First-principles data

| crystal | symmetry | method | result |
|---|---|---|---|
| monoclinic CoCuBi$_{2}$O$_{6}$ | P2$_{1}$/c | HSE06+D3 | calculated least direct gap 1.78 eV; density 8.71 g/cm³ |
| hexagonal ScB$_{3}$S$_{6}$ | P6$_{3}$/m | r²SCAN+rVV10 | calculated least direct gap 2.32 eV |